AgSbH4F2 [I4/mmm] by DFT-HSE06 (remark: doubtful: it includes the strain energy of another functional's geometry) -> mixing energy relative to AgSbF₆ and AgSbH₆ in the Fm3̄m structure -6.155 meV per atom